[DFT (PBEsol)] hexagonal Ag₆SnSb in P6̄m2 (remark: doubtful): energy of mixing from Ag3Sn and Ag3Sb in the P63/mmc structure = 0.576 meV/atom